First-principles data

| formula | case | theory | remark | result |
|---|---|---|---|---|
| Ge,Sn-codoped polar orthorhombic ZrO₂ (Pca2₁) with 6.25% Ge and 6.25% Sn on the cation sites | zero stress, single Zr₂₈Ge₂Sn₂O₆₄ SQS, single domain, axis 1 ∥ long axis, axis 3 ∥ P (fluorite reference) | LDA | not checked against measurements | film piezoelectric modulus d33,f under substrate clamping, along c -6.32 pm/V |
| Sr,W-codoped polar orthorhombic ZrO₂ (Pca2₁) with 6.25% Sr and 6.25% W on the cation sites | zero stress, single Zr₂₈Sr₂W₂O₆₄ SQS, single domain, axis 1 ∥ long axis, axis 3 ∥ P (fluorite reference) | PBEsol | not checked against measurements | film piezoelectric modulus d33,f under substrate clamping, along c -5.65 pm/V |
| HfO₂ (polar orthorhombic, Pca2_1) co-doped with Al on 6.25% and Gd on 6.25% of cation sites, with charge-compensating vacancies on 3.12% of the O sublattice | zero stress, single Hf₂₈Al₂Gd₂O₆₂ SQS, single domain, axis 1 ∥ long axis, axis 3 ∥ P (fluorite reference) | PBEsol | not checked against measurements; the polar phase is strongly distorted; functionals disagree widely | film piezoelectric modulus d33,f under substrate clamping, along c -9.37 pm/V |
| polar orthorhombic (Pca21) ZrO2 with Sn on 6.25% of the cation sites | (001) film at 0% biaxial strain, one quasi-random Zr30Sn2O64 cell, single domain, axis 1 the long one and 3 along the polarization as counted from fluorite | r2SCAN | not checked against measurements | clamped-film piezoelectric coefficient d33,f along the film normal -5.56 pm/V |
| titanium-doped Hf₀.₅Zr₀.₅O₂ in the polar Pca2_1 phase, Ti on 12.5% of cation sites | (111) layer strained biaxially by +2%, random alloy modelled by a single Hf₁₄Zr₁₄Ti₄O₆₄ SQS, no domain walls, long axis as 1 and polarization direction as 3, fluorite taken as the nonpolar reference | LDA | not checked against measurements | clamped-film piezoelectric coefficient d33,f along the film normal -1.77 pm/V |
| wurtzite ZnO alloyed with Cd at 8.33% of the cation sites | (0001) film, +1% biaxial strain, one Zn₄₄Cd₄O₄₈ SQS, single-domain | r2SCAN+rVV10 | this method missed its lab check | clamped-film piezoelectric coefficient d33,f along the film normal 8.04 pm/V |
| Ca-Ti co-doped wurtzite Al₀.₆₇Sc₀.₃₃N with 8.33% Ca and 8.33% Ti on the cation sites | fully relaxed, single Al₂₄Sc₁₆Ti₄Ca₄N₄₈ SQS, single domain | PBEsol | the same calculation in r2SCAN+rVV10 missed its lab check; functionals disagree widely | film piezoelectric modulus d33,f under substrate clamping, along c 25.57 pm/V |
| wurtzite ZnO alloyed with Cd at 25% of the cation sites | (0001) film, -3% biaxial strain, one Zn₃₆Cd₁₂O₄₈ SQS, single-domain | r2SCAN+rVV10 | this method missed its lab check | clamped-film piezoelectric coefficient d33,f along the film normal 4.37 pm/V |